Calculated properties

reduced-density amorphous InGaZnO4 (ρ = 5.24 g cm⁻³), In atom (with a share of the trapped electrons; neighbours O at 2.12, 2.20, 2.30 and 2.44 Å; nearest metal Zn at 2.60 Å; 1.69 Å from the defect) at an O vacancy (charge 0; the missing O was bonded to 1 In, 1 Ga and 1 Zn; nearest metals Zn at 1.7 Å, In at 1.7 Å, Ga at 2.8 Å, In at 3.1 Å and Ga at 3.3 Å)
functional: DFT (r2SCAN)
remark: not checked against measurements; a learned potential made the glass; with the core hole its sign may differ
In 1s binding energy shift in the initial-state approximation, relative to the In mean in the pristine film: 0.06 eV
initial-state In 1s core-level binding energy shift relative to the same atom in the defect-free structure: -0.02 eV